Calculated properties

At the HSE06 on r²SCAN geometries level, an O atom (bonded to 1 In and 2 Zn; to 2 In and 2 Zn without the defect; 3.48 Å from the defect) at an O vacancy (charge 0; the missing O was bonded to 3 In and 1 Zn; nearest metals In at 1.6 Å, Zn at 1.8 Å, In at 2.0 Å, In at 2.9 Å and In at 3.7 Å) in amorphous In-Zn mixed oxide with a molar In-to-Zn ratio of 2:1 (remark: such values missed their lab check; a learned potential made the glass; includes a lasting rearrangement of the glass) shows a C_Q (e²qQ/h) of ¹⁷O of 3.82 MHz.
According to transition-state theory on HSE06-D3(BJ) on r²SCAN+rVV10 geometries, one Se atom on free-standing graphene with a 21.8° tilt boundary of pentagons and heptagons (remark: not checked against measurements; bonds of the sheet break open; the atom probably desorbs more easily than it passes; rough, by a factor of ten or more; no tunnelling) has a decadic logarithm of the rate coefficient in s⁻¹ for surmounting the through-sheet barrier from the landing site at 25 °C of -110.9 and a decadic logarithm of the rate coefficient in s⁻¹ for surmounting the through-sheet barrier from the landing site at 400 °C of -42.5.
According to r²SCAN, V_O + 2 H near the m-HfO2(001)/a-SiO2 interface (6.2 Å from interface 1 on the amorphous SiO2 side) (remark: one site in one model; one charge is only metastable; its depth differs with its charge; the same calculation in HSE06 missed its lab check) has a trap level Et(+1/0) above EV of monoclinic HfO2 of -0.25 eV.
According to TASK on r²SCAN geometries, heavily cadmium-doped AlSb (F-43m, 1.1×10²¹ dopant atoms/cm³ on 6.25% of the aluminum sites) (neutral dopants in a periodic supercell, lattice constants fixed at the undoped r2SCAN+rVV10 values, without SOC) (remark: not checked against measurements) has an Ω_cell × rms hole–dopant matrix element Mkk′ for k and k′ 0.72 Å⁻¹ apart at 0.22 eV from the band edge of 130 eV Å³.
According to HSE06, Si-site In near the a-SiO2/a-InGaZnO4 interface (4-coordinated site (all O) in amorphous SiO2, 0.2 Å away from interface 1) (remark: one site in one model; a charge may be bound only by the small cell) has a total spin moment in charge state +1 of 0.00 Bohr magnetons, a shortest interatomic distance from the In atom to a bonded neighbour, O, charge state +1 of 1.981 Å and an IAO charge of the In atom, charge state +1 of 1.25 e.
At the r²SCAN level, an O atom (bonded to 1 In and 3 Zn; 2.82 Å from the defect) at an O vacancy with one H 4.2 Å away (charge -1; as H on metal; the missing O was bonded to 1 In and 3 Zn; the metals nearest to the vacant site are Ga at 1.5 Å, In at 1.8 Å, Zn at 2.5 Å, Zn at 2.6 Å and Zn at 3.3 Å) in amorphous indium gallium zinc oxide with an atomic ratio of In:Ga:Zn = 1:1:4 (remark: not checked against measurements; a learned potential made the glass; metals trap two of the electrons, and in HSE06 such forms are almost never as stable as charge +1; without the cell's charged background, about 0.2 eV higher per unit of positive charge; with the core hole its sign may differ) shows an O 1s XPS binding energy shift (initial-state approximation) referenced to the mean of all O sites in the defect-free film of 0.18 eV and a defect-induced initial-state shift in the O 1s binding energy of the same atom of -0.05 eV.
According to ωB97M-V/C-PCM//B3LYP-D4, the rupture of the Si–H bond in SiH3-H by hydrolysis in aqueous medium with NH3 as promoter (3 additional explicit H₂O, etchant at 1 mol L⁻¹, associative reaction path) (remark: this method missed its lab check; the change with temperature is unreliable; rough, as its top isn't a saddle) has a base-10 logarithm of the per-bond Eyring rate in s⁻¹ at 80 °C and an etchant concentration of 1 mol L⁻¹ of -2.7.
According to r²SCAN, a Ga atom (neighbours O at 1.80, 1.86, 1.86 and 1.87 Å; nearest metal Ga at 3.11 Å; 2.56 Å from the defect) at an O vacancy (charge +2; the missing O was bonded to 1 In and 2 Ga; nearest metals Ga at 2.6 Å, In at 2.6 Å, Ga at 2.8 Å, Ga at 3.0 Å and Ga at 3.2 Å) in amorphous indium gallium zinc oxide with an atomic ratio of In:Ga:Zn = 1:4:1 (remark: such values missed their lab check; a learned potential made the glass) has a C_Q(⁷¹Ga) of -12.2 MHz and an asymmetry parameter of the nuclear quadrupole interaction of 0.28.
According to r²SCAN+rVV10, a substrate-free Hf0.5Zr0.5O2 film 6 cation layers thick, cut parallel to the (100) plane of the antipolar Pbca crystal (indices defined for lattice constants 10.0, 5.2, 5.1 Å, hafnium and zirconium occupying alternate planes, double-sided adsorption with 3 H2O per side in a 27 Å² cell) (remark: not checked against measurements) has a Δd_1,2/d_bulk (cation layers counted from the surface, average of both surfaces) of -0.5 %, a Δd_2,3/d_bulk (cation layers counted from the surface, average of both surfaces) of -0.1 % and a Δd_3,4/d_bulk (cation layers counted from the surface, average of both surfaces) of 0.0 %.
At the rev-vdW-DF2 level, CH3 adsorbed on Si-terminated MnP-type RhSi(011) (axes b < a < c) precovered with 8.8 CH3 per nm² (in-plane cell area 1.58 nm²) (remark: the layer rearranges into a lower form than its reference; the search may have missed a lower arrangement of the layer) shows a shortest C–Rh bond length between adsorbate and surface of 2.17 Å and a maximum C-H bond length within the adsorbate of 1.12 Å.
At the rev-vdW-DF2 level, a single Cr adatom on uncoated TaC(100) (remark: the same calculation in r2SCAN+rVV10 missed its lab check on barriers) shows a hopping barrier along the easiest diffusion direction of 0.320 eV.
At the DD-PBE0 on HSE06 geometries level, Rh on the Ti site in antiferrodistortive STO (charge +1, spin 1, about C1 symmetry, nucleus: Ti with 6 O at 1.85 to 2.14 Å, 3.99 Å from the atom with the most spin, mean of 2 alike) (remark: hardly checked against measurements for such a metal; some of the distortion may be the host's own) shows an isotropic part of the ⁴⁷Ti hyperfine tensor of 0.51 MHz and a dipolar hyperfine constant T for ⁴⁷Ti (A∥ = a_iso + 2T) of -0.03 MHz.